Calculated properties

Q: What does r2SCAN give for HfAlB4 (space group P6/mmm)?
A: The width of the spectral range with hyperbolic behavior is 0.00 eV, the C* is 4, the CIELAB lightness is 71, the CIE a* is 3, the CIE b* is 3 and the minimum plasma energy over polarizations is 5.62 eV.

Task: estimate the DD-r2SCANH with spin-orbit coupling result for Cs2SeBr2Cl4 (space group I4/mmm).
Answer: difference between the lowest direct and fundamental band gaps (E_dir − E_g) in DD-r2SCANH 0.40 eV

Task: estimate the r2SCAN result for WOBr3 (space group C2/m).
Answer: total (electronic + ionic) dielectric constant 19.2

Task: estimate the r2SCAN result for CaB3C2N (space group Amm2).
Answer: conduction-band effective mass 0.57 mₑ

Task: estimate the r2SCAN+rVV10 result for NaPbLaCl6 (space group P3).
Answer: E_f -2.25 eV per atom

Q: What does r2SCAN give for Li2MgSi (space group Fm-3m)?
A: The mass per unit volume is 1.81 g/cm3, the energy above the convex hull of competing phases is 94 meV per atom, the cohesion energy is 2.57 eV per atom and the density of states at the Fermi energy is 0.16 per eV per atom.

Q: What does PBE give for CaY3Si (space group Pm-3m)?
A: The lowest optical phonon frequency at Γ is 60 cm-1 and the maximum zone-center phonon frequency without the nonanalytic correction is 306 cm-1.

Task: estimate the r2SCAN result for Ru5B7 (space group P-6m2).
Answer: electron-phonon resistivity at room temperature along the direction of highest conductivity 4.93 μΩ·cm, maximum-to-minimum directional resistivity ratio 2.21, Ziman resistivity ρ_e-ph at T = 77 K (r²SCAN) 0.40 μΩ·cm, temperature coefficient of the phonon-limited resistivity at room temperature in r2SCAN 0.46 % per K, Drude mean free time of electrons at room temperature from the r2SCAN functional 32.2 fs and ħω_p (r²SCAN) 5.01 eV

Task: estimate the r2SCAN result for KFeZnAs2 (space group I-4m2).
Answer: m_h* along the heaviest direction 0.57 mₑ, energy separation between the highest and second-highest valence bands at the VBM k-point 1.13 eV, smallest vertical gap to the next band up among states near the conduction band edge 0.19 eV and minimum energy spacing between the highest and second-highest valence bands near the band edge 0.97 eV

Task: estimate the r2SCAN result for Re3B4C (space group P-6m2).
Answer: mass per unit volume 13.69 g/cm3, energy above the convex hull of competing phases 110 meV per atom, cohesion energy 7.13 eV per atom and density of states at the Fermi energy 0.28 per eV per atom

Q: What does r2SCAN give for LiAlF4 (space group F-43m)?
A: The E_f is -3.52 eV per atom.

Q: What does r2SCAN give for KFeSeS (space group C2/m)?
A: The conduction-band effective mass is 6.00 mₑ.